compound	space group	case	functional	result
WLa₂O₆	P2₁2₁2₁, #19	-1% uniaxial strain along [010]	DFT-PBEsol	E(ε) − E(0) 0.639 meV/atom; longitudinal stress in uniaxial tension (+) or compression (−) -1.216 GPa
CuCoSi₄	R3̄m, #166	at 8 GPa	DFT-PBEsol	(V − V0)/V0 -4.733 %